When the (010) surface of K2Na2IrO4 in P21/c (ending in 2 O over 2 Na) is calculated with r2SCAN meta-GGA, the occupied surface-state energy relative to the VBM is 0.63 eV, the surface LUMO depth below the bulk conduction band minimum is 0.12 eV and the tensile surface stress τ averaged over in-plane directions is -0.9 N/m.